Simulation summary

Calculations on a tin-on-silicon substitution in Au$_{3}$BaSi (P2$_{1}$/m, monoclinic) (substitution level 1/6) with rev-vdW-DF2 yield a DOS near E$_{F}$ (about ±0.4 eV) of 0.364 states/eV per atom.
With r2SCAN+rVV10, we obtain for In substituting for Zn in Au7Zn (Fm-3m) (1 in 4) a DOS near E$_{F}$ (about ±0.4 eV) of 0.296 states/eV per atom.
Calculations on Sn$_{4}$Au$_{3}$Ba$_{2}$Ge (P-4m2, tetragonal) with DFT (LDA) yield a DOS near E$_{F}$ (about ±0.4 eV) of 0.383 states/eV per atom.
Calculations on InSc$_{2}$MgN (P4/mmm, tetragonal) with MS-PBEl yield a DOS near E$_{F}$ (about ±0.4 eV) of 0.211 states/eV per atom.
With DFT-PBEsol, we obtain for Ni$_{8}$Fe$_{3}$ (C2/m, monoclinic) a DOS near E$_{F}$ (about ±0.4 eV) of 0.985 states/eV per atom, a spin polarisation of the electronic states near the Fermi level of -47.97 %, a Voigt–Reuss–Hill shear modulus of 106.3 GPa, a VRH-averaged elastic modulus E of 275.3 GPa, a maximum site-projected spin moment of 2.784 Bohr magnetons and a Poisson's ratio (Hill) of 0.294.
Calculations on a neutral Ti vacancy in CrTiHfN3 (P3m1) (24-atom cell) with vdW-DF2 (remark: not the ground state) yield a DOS near E$_{F}$ (about ±0.4 eV) of 0.266 states/eV per atom, a spin polarisation of the electronic states near the Fermi level of -9.46 %, a total spin moment per cell of 10.22 Bohr magnetons and a maximum site-projected spin moment of 2.553 Bohr magnetons.
Calculations on Al$_{4}$Ni$_{2}$RhRu (P4/mmm, tetragonal) with TM yield a DOS near E$_{F}$ (about ±0.4 eV) of 0.444 states/eV per atom.
Calculations on FeW7B4 (Amm2) (far pair) with optB86b-vdW yield a DOS near E$_{F}$ (about ±0.4 eV) of 0.593 states/eV per atom, a spin polarisation of the electronic states near the Fermi level of -9.86 %, a total spin moment per cell of 2.718 Bohr magnetons and a maximum site-projected spin moment of 1.292 Bohr magnetons.
With DFT-PBEsol, we obtain for Pt substituting for Sn in MnCo2Sn (Fm-3m) (1 in 8) a DOS near E$_{F}$ (about ±0.4 eV) of 0.555 states/eV per atom, a spin polarisation of the electronic states near the Fermi level of 18.45 %, a total spin moment per cell of 41.96 Bohr magnetons and a maximum site-projected spin moment of 3.147 Bohr magnetons.
Calculations on a neutral oxygen interstitial defect in ordered Ta$_{0.5}$Nb$_{1.5}$CN (P-6m2, hexagonal) (supercell of 32 atoms) with HSEsol+SOC yield a DOS near E$_{F}$ (about ±0.4 eV) of 0.260 states/eV per atom.
With r2SCAN+SOC, we obtain for a molybdenum-on-niobium substitution (3-fold site) in WNb$_{2}$HfC$_{3}$ (R3m, rhombohedral) (substitution level 1/14) a DOS near E$_{F}$ (about ±0.4 eV) of 0.309 states/eV per atom.
Calculations on Al substituting for Ge (next to 4 Cu and 4 V) in ZrVCu2Ge4 (P4mm) (1 in 16) with r2SCAN+SOC yield a DOS near E$_{F}$ (about ±0.4 eV) of 0.328 states/eV per atom.